SrCo3Ge2 (P63/mmc) was studied in r²SCAN, where its Sr 4d partial density of states at the Fermi level per eV per Sr atom equals 0.34, its Co 3d partial density of states at the Fermi level per eV per Co atom equals 0.69, its Ge 4s partial density of states at the Fermi level per eV per Ge atom equals 0.018 and its Ge 4p partial density of states at the Fermi level per eV per Ge atom equals 0.25.
Within r²SCAN, orthorhombic PtV2N (Cmcm) is found to have a number of electrons in occupied 3d states per V atom of 3.7, a mean energy of the filled vanadium 3d states measured from the Fermi level of -2.74 eV, a number of electrons in occupied 5d states per Pt atom of 8.8, a mean energy of the filled platinum 5d states measured from the Fermi level of -4.15 eV, a number of electrons in occupied 2p states per N atom of 4.1 and a mean energy of the filled nitrogen 2p states measured from the Fermi level of -6.50 eV.
monoclinic MoS2Br12 (C2/m) was studied in r2SCAN+U+rVV10, where its electron effective mass along [100] equals 20 m0 and its electron mass parallel to the b-axis equals 25 m0.
Within r²SCAN, orthorhombic Ru3Tb2Ge5 (Ibam) is found to have an enthalpy of formation of -0.69 eV atom⁻¹.
Within r²SCAN, cubic TcHfSr2O6 (Fm-3m) is found to have an average Bader charge of Sr of 1.64 e, an average Bader charge of Hf of 2.65 e, an average Bader charge of Tc of 2.15 e and an average Bader charge of O of -1.35 e.
Within r2SCAN+U+rVV10, trigonal MnHgSbI6 (P312) is found to have a mean atomic volume of 38.2 Å3/atom.
Within r²SCAN, hexagonal Ni4LaCaSi2 (P-6m2) is found to have an interband contribution to ε2 at 3 eV of 9.1 and an interband contribution to ε2 at 5 eV of 6.1.
ZrRhGe2 (Pbam) was studied in r²SCAN, where its shortest Ge–Ge bond length equals 2.43 Å, its nearest-neighbour Rh–Ge distance equals 2.48 Å and its nearest-neighbour Zr–Ge distance equals 2.76 Å.
triclinic Sn4AuAs2 (P-1) was studied in r2SCAN+rVV10, where its Drude plasma frequency equals 5.17 eV, its rms Fermi velocity ⟨v_F²⟩^(1/2) equals 8.11 ×10⁵ m/s, its ρλ equals 16.0 ×10⁻¹⁶ Ω m², its smallest intraband plasma frequency equals 4.54 eV, its max. plasma freq. equals 5.80 eV and its ρλ along the most favorable axis equals 13.0 ×10⁻¹⁶ Ω m².
Within r²SCAN, Pd3PtAl3Si (R3) is found to have a DOS(EF) of 0.22 per eV per atom.
hexagonal InNb4B2S (P-6m2) was studied in r²SCAN, where its spectral reflectance R(λ) at 450 nm equals 49 %, its spectral reflectance R(λ) at 550 nm equals 47 %, its spectral reflectance R(λ) at 633 nm equals 48 % and its spectral reflectance R(λ) at 650 nm equals 48 %.
Within r2SCAN+rVV10 shifted to the HSE06 gap, triclinic C20H20CuN10O8 (P-1) is found to have a static refractive index n(0) of 1.72, an optical permittivity ε_opt of 2.96, a RI at 589 nm of 1.75, a long-wavelength refractive-index anisotropy of 0.377, a birefringence Δn at 589 nm of 0.409 and an Abbe number (νd) of 31.